zinc-blende gallium phosphide [F-43m, cubic], gallium monovacancy paired with a substitutional cadmium impurity at the gallium site, in the q = -2 charge state by r2SCAN meta-GGA (remark: such values missed their lab check, which had only other elements; one k-point can split like atoms by about 0.3 eV) => initial-state P 2p core-level binding energy shift relative to the pristine crystal for an atom 1.5 Å from the defect center -0.07 eV, initial-state P 2p core-level binding-energy shift relative to the perfect crystal, averaged over 2 atoms 2.8 Å from the defect center -1.40 eV, initial-state P 2p core-level binding-energy shift relative to the perfect crystal, averaged over 2 atoms 3.2 Å from the defect center -0.96 eV, initial-state Ga 2p core-level binding-energy shift relative to the perfect crystal, averaged over 2 atoms 3.3 Å from the defect center -0.46 eV, initial-state Ga 2p core-level binding-energy shift relative to the perfect crystal, averaged over 2 atoms 3.4 Å from the defect center -0.91 eV, initial-state P 2p core-level binding energy shift relative to the pristine crystal for an atom 3.4 Å from the defect center 0.33 eV